Computed values

We ran r2SCAN meta-GGA on Ta2Nb2Co4Si3Ge (I-42m, #121) and found that its me* is 0.26 m₀.
We ran r2SCAN meta-GGA on NbNi2 (Immm, #71) and found that its mean atomic volume is 12.8 Å3/atom.
When V2CuRuNi2Ga2 (C222, #21) is calculated with PET-OMat-S (machine-learned potential), the softest optical mode frequency at q = 0 (negative if unstable) is 77.02 1/cm.
We ran HSE06 hybrid DFT on ordered Al0.75In0.25Se (Pm-3m, #221) (+1.6% uniaxial strain along [110], other dimensions held) and found that its average DOS within approximately ±0.2 eV of the Fermi level is 0.356 states/eV per atom, its strain energy is 1.501 meV/atom and its tension-positive uniaxial stress is 1.499 GPa.
We ran DFT-LDA on Pd (+1.5% biaxial strain in the (111) plane, other dimensions held) and found that its (ρλ)_ab is 4.330 10⁻¹⁶ Ω m², its out-of-plane (c-axis) ρλ product is 3.848 10⁻¹⁶ Ω m², its strain energy is 9.643 meV/atom and its mean in-plane stress σ∥ (positive = tensile) is 7.057 GPa.
We ran DFT-LDA on La2PtZn (Amm2, #38) and found that its mean atomic volume is 24.4 Å3/atom.
We ran r2SCAN+D4 on LiIn2AsTe2 (I-4m2, #119) and found that its calculated Eg^dir is 1.022 eV.
When AgAl2S3I (Cm, #8) is calculated with r2SCAN meta-GGA, the softest optical mode frequency at q = 0 (negative if unstable) is 29.30 1/cm, the direction-averaged optical dielectric constant is 4.723 and the directionally averaged long-wavelength refractive index is 2.173.
We ran HSE06 hybrid DFT on Ge5S2Se3 (I4/mmm) and found that its mean atomic volume is 21.4 Å3/atom.
When Sr6SiGeO2 (Imm2) is calculated with MACE-MPA-0+D3(BJ) (machine-learned potential), the modulus of rigidity (Hill average) is 28.57 GPa, the Young's modulus E in the Hill approximation is 73.29 GPa, the highest Gamma-point phonon wavenumber of the calculated cell is 334.2 1/cm, the excess enthalpy over a mechanical mixture of Imma Sr3SiO and Imma Sr3GeO is -3.195 meV/atom, the VRH Poisson's ratio is 0.283 and the polycrystalline longitudinal elastic wave velocity vl is 4.626 km/s.
When Ti3Ag (Pm-3n) (-1% biaxial strain in the (001) plane) is calculated with EAM (force field), the softest optical mode frequency at q = 0 (negative if unstable) is 66.78 1/cm.
When CdZnSi2SbP3 (P1, #1) (at 4 GPa) is calculated with r2SCAN meta-GGA, the mean atomic volume is 21.0 Å3/atom.
We ran HSEsol on Ag2ZnSnTe4 (I-4) (+2.25% biaxial strain in the (001) plane, other dimensions held) and found that its calculated Eg^dir is 0.780 eV, its strain energy is 9.451 meV/atom and its mean in-plane stress σ∥ (positive = tensile) is 2.049 GPa.
We ran r2SCAN meta-GGA on HfRhP (F-43m, #216) and found that its me* is 0.74 m₀.
When Ta3Mo5 (P4/mmm) is calculated with AM05, the formation energy is -0.18 eV/atom.
When FeN (I4/mmm, #139) is calculated with HSE06 hybrid DFT, the magnetization M is 0.00 μB per atom.
When PbCdSTe (R3m, #160) is calculated with PET-OMAD-S (machine-learned potential), the bulk modulus B0 is 20 GPa.
When Nb3Ru2Mo (Amm2) is calculated with r2SCAN meta-GGA, the mean atomic volume is 16.1 Å3/atom.
We ran GGA-PBEsol on BeZn4S3Te2 (R3m, #160) (-1% biaxial strain in the (10-10) plane) and found that its softest optical mode frequency at q = 0 (negative if unstable) is 31.58 1/cm.
When Pd2Ni4ZnCd5 (I4/mmm, #139) (at 1.5 GPa) is calculated with r2SCAN meta-GGA, the calculated energy band gap is 0.00 eV.
We ran EAM (force field) on TiMo5 (P2/m, #10) and found that its mean atomic volume is 15.9 Å3/atom.
We ran HISS on Rh3Ag (Cmmm, #65) and found that its average DOS within approximately ±0.2 eV of the Fermi level is 0.789 states/eV per atom and its avg. Fermi velocity vF is 5.433 10⁵ m/s.
We ran HSE06+BSE on Al6N5P (P31m, #157) (+2.4% biaxial strain in the (0001) plane) and found that its n(589 nm) with excitonic effects is 2.456.
When Mg2CdZnO4 (I-42m, #121) (+2.4% biaxial strain in the (001) plane) is calculated with GGA-PBEsol (remark: without LO-TO splitting), the highest optical phonon frequency at Γ is 514 1/cm.